Calculated properties

formula  system  method  remark  result
a free-standing (100) film of 6 cation layers cut from β (C2/m) Ga2O3  indexed on a 12.2 × 3.0 × 5.8 Å cell, 2×1 cell, bare, doped with 1 Al for Ga per 35 Å² cell, dopants in the outermost cation layer  r2SCAN on r2SCAN+rVV10 geometries  not checked against measurements  solution energy (taking up corundum and giving off β-Ga2O3) 0.257 eV per Al; vacuum-level step change ΔΔE_vac (doped minus undoped, dopant side minus opposite side) -0.05 eV
substrate-free HfO2 film 6 cation layers thick, cut parallel to the (001) plane of the antipolar Pbca crystal  indexed on a 10.0 × 5.2 × 5.0 Å cell, bare, doped with 2 Al for Hf and 1 O vacancy per 52 Å² cell, dopants in the outermost cation layer  r2SCAN+rVV10  not checked against measurements  Al solution energy referenced to α-Al2O3 and m-HfO2 0.035 eV per Al; vacuum-level step change ΔΔE_vac (doped minus undoped, dopant side minus opposite side) -0.88 eV
vacuum-separated ZrO2 (-111) slab containing 6 cation layers and constructed from the monoclinic structure (space group P21/c)  with 2 H2O taken up on each face, doped with 1 Al for Zr and 1 interstitial H per 44 Å² cell, dopants in the middle layers  r2SCAN on r2SCAN+rVV10 geometries  not checked against measurements  E_sol (from α-Al2O3 and H2O, releasing m-ZrO2) 1.076 eV per Al